DFT results

Ca5Ni9 (R3m) by r²SCAN => mass density 5.38 g cm⁻³, signed distance to the hull of all other phases (positive above) 34 meV/atom, cohesive energy 3.82 eV per atom, DOS at EF 0.72 per eV per atom